Compound, Space group, Case, Theory, Calculated largest energy gap near the Fermi level [eV], Calculated energy of the lowest unoccupied state relative to the highest occupied state [eV], observed
AlAuS2, Ibam, -, r2SCAN+D3(BJ), 1.667, 1.667, -
ZrSiO4, I41/amd, "Se-for-Si substitution, on 1 of 6 sublattice sites", HSE06, 4.439, 4.439, "undoped ZrSiO4 (body-centred tetragonal, I41/amd): band gap = 6.5 eV (approximate)"